Computed values

- AlN, $\mathrm{Si_{Al}}$-$\mathrm{Zn_{Al}}$: DFT-r2SCAN (remark: at or just beyond a band edge in HSE06) transition level above valence band (0/-2) 5.36 eV
- monoclinic Cu$_2$Al$_2$Te$_3$Se(001) [C2], terminated by Cu over Te, from the bulk band edges: DFT-HSE06 electron affinity 3.34 eV
- Dy3InN [Pm-3m], neutral In vacancy, In-rich: DFT-r2SCAN unrelaxed formation energy 4.79 eV
- tetragonal TiO$_2$ [I4$_1$/amd], interstitial Na ($\mathrm{Na_{i}}$) diffusion, anatase, q = +1: DFT-HSE06 migration barrier (in all three dimensions) 0.49 eV
- trigonal LiInMo$_3$O$_8$ [P3m1], point defect $\mathrm{H_{i}}$: DFT-HSE06 transition level above valence band (+1/0) 1.14 eV, transition level below conduction band (+1/0) 1.54 eV, transition level above valence band (0/-1) 2.54 eV, transition level below conduction band (0/-1) 0.14 eV
- orthorhombic CsNbB$_2$O$_6$(110) [Pmn2$_1$], terminated by a half-occupied layer of O over B, a half-occupied layer of O and O, from the bulk band edges: DFT-r2SCAN ionization energy 6.06 eV
- K2NiF4-type Sr$_2$SnO$_4$ [I4/mmm], point defect $\mathrm{V_{O}}$, crystallographic site 4e, x/a = 0, y/b = 0, z/c = 0.16: DD-RSH-CAM (remark: further charges may be stable) transition level above valence band (+2/0) 3.97 eV, transition level below conduction band (+2/0) 2.07 eV
- Bi2(SeO3)3 [P21/c], interstitial O, in the growth that favours it most: r²SCAN with HSE06 band edges (remark: further charges may be stable) formation energy with Fermi level at valence band top (charge 0) 1.28 eV, formation energy with Fermi level at valence band top (charge -1) 4.70 eV, formation energy with Fermi level at valence band top (charge -2) 6.65 eV
- monoclinic BaAs$_2$(001) [Pc], terminated by BaAs over As, from the bulk band edges: DFT-HSE06 ionization energy 4.19 eV
- naldrettite (Pd$_2$Sb), (010) slab, terminated by Sb over Pd and Pd: DFT-r2SCAN surface energy 1.06 J/m2
- orthorhombic BaAg$_2$GeSe$_4$ [I222], point defect $\mathrm{K_{Ba}}$: r²SCAN+rVV10 with HSE06 band edges (remark: Its formation energy is below zero at every Fermi level, so either the crystal takes up this defect in bulk, or a competing phase that would limit it isn't listed) transition level above valence band (0/-1) 0.04 eV, transition level below conduction band (0/-1) 0.89 eV
- Ti$_x$Ir$_{1-x}$O$_2$ (x = 0.938) [Pbca], substitutionally disordered alloy: DFT-r2SCAN energy of formation -3.15 eV/atom
- orthorhombic Hg$_3$CdS$_4$ [Pmn2$_1$], point defect $\mathrm{V_{S}}$, Wyckoff position 2a (0, 0.83, 0.13): r²SCAN+rVV10 with HSE06 band edges (remark: further charges may be stable) transition level above valence band (+2/0) 0.60 eV, transition level below conduction band (+2/0) 0.29 eV
- Ca3BN3 [P4/mmm], N on B's site, in the growth that favours it most: r²SCAN with HSE06 band edges (remark: further charges may be stable) formation energy with Fermi level at valence band top (charge 0) 1.73 eV, formation energy with Fermi level at valence band top (charge -1) 2.81 eV, formation energy with Fermi level at valence band top (charge -2) 4.43 eV
- orthorhombic Sr$_2$ZnO$_3$ [Pnma], point defect $\mathrm{Sr_{Zn}}$, growth conditions most conducive to defect formation: r²SCAN with HSE06 band edges formation energy with Fermi level in mid gap 1.88 eV
- zinc-blende CdSe [F-43m], point defect $\mathrm{N_{Se}}$: r²SCAN+rVV10 with HSE06 band edges (remark: further charges may be stable) transition level above valence band (0/-1) 0.12 eV, transition level below conduction band (0/-1) 1.40 eV
- tetragonal CaN$_2$(101) [I4/mmm], terminated by a half-occupied layer of N over a half-occupied layer of N and Ca: DFT-r2SCAN work function 3.40 eV
- monoclinic Er$_2$Mo$_2$C$_3$(31-1) [C2/m], terminated by Mo over Er$_2$C$_3$: DFT-r2SCAN surface energy 1.69 J/m2
- hexagonal Hf$_3$Cu$_4$Si$_2$ [P-62m], Sb as a dilute alloying solute: DFT-r2SCAN (remark: it replaces Si) heat of solution at saturation 0.58 eV, change of volume 10.3 Å³ per solute atom
- B2 LuCd(110), terminated by LuCd over LuCd: DFT-r2SCAN surface energy 1.17 J/m2
- MnH2C6O4S [No. 15]: r²SCAN+rVV10 net moment 0.00 μB/atom
- monoclinic Cu$_2$TiF$_8$ [C2/m]: r²SCAN+rVV10 energy above hull 85 meV/atom, cohesive energy 4.45 eV/atom, density 4.17 g/cm³
- hexagonal LaAuGe(10-12) [P6$_3$mc], terminated by a half-occupied layer of Au over Ge: DFT-r2SCAN work function 3.75 eV
- B2 PdIn, Mn as a dilute alloying solute: DFT-r2SCAN (remark: it replaces In; with a chemical potential of -0.49 eV for the replaced atom) heat of solution from its element -0.47 eV